DFT results

molybdenum monophosphide (MoP) (No. 194) (+2% biaxial strain in the (0001) plane, other dimensions held) was studied in TPSS, where its D(E) averaged from about 0.2 eV below to about 0.2 eV above E_F equals 0.443 states/eV per atom and its avg. Fermi velocity v_F equals 5.667 10⁵ m/s.
Within WC, CaAgAs (No. 109) is found to have a D(E) averaged from about 0.2 eV below to about 0.2 eV above E_F of 0.283 states/eV per atom and a relative energy E_rel (reference: P63mc structure) of 125.0 meV/atom.
Within SG4, Ru₄AuGa₅ (No. 123) is found to have a D(E) averaged from about 0.2 eV below to about 0.2 eV above E_F of 0.579 states/eV per atom.
Within SG4, PdPt₂Sb₂ (No. 166) (+2% uniaxial strain along [11-20]) is found to have a D(E) averaged from about 0.2 eV below to about 0.2 eV above E_F of 0.365 states/eV per atom, a ΔE vs. the undeformed cell of 1.201 meV/atom and a tension-positive uniaxial stress of 0.995 GPa.
Within optPBE-vdW, La₄Rh₄InPb (No. 12) (on the lattice of La4Rh4InGa) is found to have a D(E) averaged from about 0.2 eV below to about 0.2 eV above E_F of 0.846 states/eV per atom.
TiFe₃Tl₂ (No. 123) was studied in HSE (remark: doubtful), where its D(E) averaged from about 0.2 eV below to about 0.2 eV above E_F equals 0.268 states/eV per atom, its spin polarization around the Fermi energy equals -35.76 % and its maximum local spin moment equals 3.186 μ_B.
Al₃N₂As (No. 119) was studied in DFT-LDA, where its D(E) averaged from about 0.2 eV below to about 0.2 eV above E_F equals 0.075 states/eV per atom.
Ta₂SiSeTe (No. 156) (+2% uniaxial strain along [1-100]) was studied in DFT-LDA, where its D(E) averaged from about 0.2 eV below to about 0.2 eV above E_F equals 0.283 states/eV per atom.
LuScNi₂Ga₄ (No. 38) was studied in r²SCAN, where its D(E) averaged from about 0.2 eV below to about 0.2 eV above E_F equals 0.347 states/eV per atom.
Rh₈Cu (No. 139) (at 12 GPa) was studied in r²SCAN, where its D(E) averaged from about 0.2 eV below to about 0.2 eV above E_F equals 1.543 states/eV per atom.
Within r²SCAN, Co₈Ga (No. 139) is found to have a D(E) averaged from about 0.2 eV below to about 0.2 eV above E_F of 0.624 states/eV per atom, a spin polarization around the Fermi energy of -60.21 % and a maximum local spin moment of 1.809 μ_B.
Within GGA-PBEsol, CeRu2Si2 (I4/mmm) is found to have a D(E) averaged from about 0.2 eV below to about 0.2 eV above E_F of 1.167 states/eV per atom, a spin polarization around the Fermi energy of 22.41 % and a maximum local spin moment of 0.227 μ_B.
Mn₄ZrFe₅ (No. 123) (at 6 GPa) was studied in WC, where its D(E) averaged from about 0.2 eV below to about 0.2 eV above E_F equals 1.330 states/eV per atom, its spin polarization around the Fermi energy equals 36.00 % and its maximum local spin moment equals 2.060 μ_B.
Within GGA-PBEsol, CsMoTeO₆ (No. 149) is found to have a D(E) averaged from about 0.2 eV below to about 0.2 eV above E_F of 0.182 states/eV per atom.
Ir2PtNi (P4/mmm) was studied in rVV10, where its D(E) averaged from about 0.2 eV below to about 0.2 eV above E_F equals 1.359 states/eV per atom and its avg. Fermi velocity v_F equals 3.442 10⁵ m/s.
Ti2Cu2WRu3 (P4mm) was studied in rMS-RPBEl, where its D(E) averaged from about 0.2 eV below to about 0.2 eV above E_F equals 0.649 states/eV per atom.